Calculated properties

Task: estimate the DFT-HSE06 result for BiInAu2Ba(100) surface (space group I-4m2) (9.4 Å slab).
Answer: work function 3.69 eV

Task: estimate the DFT-PBEsol result for the (11-20) surface of ZrNb3Al2C2 (space group P3m1) (4.7 Å film).
Answer: work function 3.68 eV

Q: What does DFT-r2SCAN give for NiPdFeMn(11-20) surface (space group P3m1) (5.1 Å slab) (remark: doubtful)?
A: The work function is 4.11 eV.

Task: estimate the DFT (LDA) result for the (10-10) surface of UPtAl (space group P-62m) (5.9 Å film).
Answer: work function 3.24 eV

Q: What does DFT-HSE06 give for the (001) surface of TaV2N (space group C2/m) (11.2 Å film) (remark: doubtful: this k-mesh is coarse for a metal)?
A: The work function is 3.73 eV.

Q: What does DFT-PBEsol give for a (100)-cut slab of GaZn2CaSi (roughly 8 angstroms thick, using the ordered phase's crystallographic axes, outermost calcium atoms replaced by barium)?
A: The work function is 3.39 eV.

Q: What does DFT-r2SCAN give for CrFeYSi2(100) surface (space group I-4m2) (5.8 Å slab) (remark: doubtful)?
A: The work function is 4.07 eV.

Task: estimate the DFT-r2SCAN result for the (010) surface of LaCo2Ga5 (space group Immm) (10.2 Å film).
Answer: work function 4.11 eV